molybdenum (space group Im-3m, cubic), iodine interstitial migration, highest saddle point for 3D diffusion, I coordinated by 8 Mo, host Mo displaced from lattice sites; r2SCAN; q_Bader(I): -0.53 e; I Bader volume: 18.4 Å3
hydroxylated monoclinic HfO2(-111), with 2.3 terminal OH and 2.3 bridging OH per nm², I atom (in I3Si; bonded to Si; one of 2 alike) of reacted SiI4 (split into I3Si (on Hf and O) and I (on Hf)), coverage 0.76 per nm²; r²SCAN on r²SCAN+rVV10 geometries (remark: other products may be lower); atoms-in-molecules (AIM) charge on I in the ground state: -0.48 e; Q_Bader of I (final state, incl. core-hole charge): 0.12 e; extra electrons in the adsorbate's Bader volumes with the core hole relative to the ground state (overestimate of charge transfer): 0.15; highest minus lowest initial-state I 3d5/2 core-level shift (CLS) among like atoms: 0.18 eV